Compound	Case	Method	Remark	E_bind(F) referenced to F interstitial 5.5 Å deep in SnO, E_F at valence-band maximum of SnO, positive for binding [eV]	F trapping energy relative to the F interstitial 5.5 Å into SnO (positive = bound), E_F at the gap center of SnO [eV]	E_b (positive = bound) vs. F_i at 5.5 Å depth in SnO, E_F = E_CBM of SnO [eV]
an O vacancy with added F near the interface of amorphous Al2O3 on SnO(001)	2.7 Å into the SnO from interface 1	r2SCAN+rVV10	one site in one model; includes a wider rearrangement of the stack; a lower state of another sort isn't counted; not checked against measurements	0.54	0.54	0.54